Simulation summary

vdW-DF3-opt1 predicts that the (10-11) surface of Cr2Mn (space group P-3m1) (9.9 Å film) has a vacuum work function of 4.23 eV.
r²SCAN gives IrRh2NiAl4 (space group R-3m) an enthalpy of formation of -0.97 eV per atom.
r²SCAN predicts that K2Cu3Ge5O14 (space group P-1) has a maximum atom-resolved spin moment of 0.690 Bohr magnetons.
DFT-LDA predicts that MgSc2O (space group R3m) has a near-Fermi-level density of states (DOS, window half-width ≈ 0.2 eV) of 0.752 states/eV per atom and an average Fermi velocity of 2.660 10⁵ m/s.
GGA-PBEsol gives a neutral oxygen interstitial defect in InAl5N5P (space group P3m1) (48-atom host supercell) a near-Fermi-level density of states (DOS, window half-width ≈ 0.4 eV) of 0.065 states/eV per atom.
r²SCAN+SOC gives Ag12Zn3Ga (space group P4/mmm) a near-Fermi-level density of states (DOS, window half-width ≈ 0.4 eV) of 0.276 states/eV per atom.
r²SCAN predicts that Na2H4AlO4Cl (space group P4/nmm) has a calculated widest band gap in the vicinity of the Fermi level of 5.314 eV and a calculated energy gap between occupied and unoccupied states of 5.314 eV.
r²SCAN gives NiPd3Cu8Si4 (space group Immm) a calculated band gap E_g of 0.00 eV.
r²SCAN predicts that a neutral silicon vacancy in Ti2NbSi2 (space group P4/mbm) (30-atom host supercell) has an average displacement of first-nearest-neighbor atoms away from the defect site of 0.000 Å and a largest atomic shift in the host crystal of 0.048 Å.
GGA-PBEsol gives Pt5S4 (space group P21/c) a volume per atom of 16.5 Å³ per atom.
TM gives a lead substitutional on palladium in Pd3In (space group Pm-3m) (substituted fraction x = 1/24) a near-Fermi-level density of states (DOS, window half-width ≈ 0.4 eV) of 0.537 states/eV per atom.
GGA-PBEsol gives the (110) TiNi4 surface (space group I4/m) (slab thickness = 4.0 Å) (remark: doubtful: the average over energy may be far from the value at the Fermi level itself, and can even change the other way) a near-Fermi-level density of states (DOS, window half-width ≈ 0.2 eV) of 1.476 states/eV per atom.
PET-OMAD-S (machine-learned potential) gives a magnesium substitutional on gallium (site 1 of 4) in ordered GaP0.25Sb0.75 (space group R3m) (substituted fraction x = 1/16) a substitutional energy of 0.51 eV.
DFT-LDA predicts that a scandium substitutional on zirconium in ZrS (space group P4/nmm) (substituted fraction x = 1/16) has a near-Fermi-level density of states (DOS, window half-width ≈ 0.4 eV) of 0.614 states/eV per atom.
PET-MAD-S 1.6+D3(BJ) (machine-learned potential) gives a two-dimensional crystal of ScPoBr (space group Pmmn) (1-layer-thick film) a cleavage energy E_cl of 0.25 J m⁻².
HSE gives a zinc substitutional on silicon in HfWSi (space group Pnma) (substituted fraction x = 1/8) a near-Fermi-level density of states (DOS, window half-width ≈ 0.4 eV) of 0.251 states/eV per atom.